Simulation summary

PbSi<sub>3</sub>C<sub>4</sub> (Cm) by GFN1-xTB (tight binding) (remark: without LO-TO splitting) → highest Γ-point phonon frequency 799 cm⁻¹
L10 FePt (P4/mmm) by PBE (remark: without LO-TO splitting) → highest Γ-point phonon frequency 226 cm⁻¹
ordered Ga<sub>0.75</sub>Al<sub>0.25</sub>N (P3m1), uniaxial [0001] strain of -1.5% by PBE (remark: without LO-TO splitting) → highest Γ-point phonon frequency 753 cm⁻¹
InGaPSb (P3m1), under biaxial strain of -2% in the (0001) plane by PBE (remark: without LO-TO splitting) → highest Γ-point phonon frequency 297 cm⁻¹
YSc<sub>2</sub>InN<sub>4</sub> (I-4m2), under biaxial strain of +1.5% in the (001) plane by PBEsol (remark: without LO-TO splitting) → highest Γ-point phonon frequency 534 cm⁻¹
In4GaP3Sb2 (R3m) by PET-MAD-S 1.6 (machine-learned potential) (remark: without LO-TO splitting) → highest Γ-point phonon frequency 323 cm⁻¹
tetragonal RbK2Mn2F7 (I4/mmm) by MACE-MPA-0 (machine-learned potential) (remark: not the ground state; without LO-TO splitting) → highest Γ-point phonon frequency 381 cm⁻¹
MoSiC<sub>2</sub> (P3m1) by PET-OMat-S (machine-learned potential) (remark: without LO-TO splitting) → highest Γ-point phonon frequency 779 cm⁻¹
Ta2S5 (Pmm2) by MACE-MPA-0 (machine-learned potential) (remark: without LO-TO splitting) → highest Γ-point phonon frequency 390 cm⁻¹
TlNaSn<sub>2</sub>I<sub>6</sub> (P4/mmm) by PBEsol (remark: without LO-TO splitting) → highest Γ-point phonon frequency 122 cm⁻¹
ScBiO<sub>2</sub>S (I4mm), lattice fixed to that of ScBiO<sub>2</sub>Se by PBEsol (remark: without LO-TO splitting) → highest Γ-point phonon frequency 506 cm⁻¹
V<sub>3</sub>Fe (Fm-3m), lattice fixed to that of V<sub>3</sub>Mo by PBEsol (remark: without LO-TO splitting) → highest Γ-point phonon frequency 256 cm⁻¹